Q: What does RPBE//rev-vdW-DF2 give for the reaction Ir(EtCp)(cod)* → Ir(cyclo[C(CHCH3)CHCHCHCH])(cod)* + H* on Al/Ir-terminated IrAl(110) (cod: 1,5-cyclooctadiene)?
A: The apparent activation barrier, referenced to the gas-phase reactant is 1.39 eV.

Task: estimate the r2SCAN+rVV10//rev-vdW-DF2 result for the reaction Ir(EtCp)(cod)* → Ir(EtCp)* + cod* on Ir(111) precovered with 5.0 O per nm² (1.61 nm² cell, cod: 1,5-cyclooctadiene) (remark: the same calculation in rev-vdW-DF2 missed its lab check on clean surfaces' barriers; the barrier may be too high, as the path starts above the reactants' lowest state; any barrier to entering the layer is left out; DFT didn't follow the whole path).
Answer: apparent activation barrier, referenced to the gas-phase reactant -0.21 eV

Task: estimate the RPBE//rev-vdW-DF2 result for AlH2Cl* -> AlH2* + Cl* on γ-TiAl(110) with Al termination.
Answer: apparent activation barrier, referenced to the gas-phase reactant -1.06 eV

Task: estimate the RPBE//rev-vdW-DF2 result for the reaction SiF3CH3* → CH3* + SiF3* on Si-terminated MnP-type RhSi(011) (axes b < a < c).
Answer: apparent activation barrier, referenced to the gas-phase reactant 1.98 eV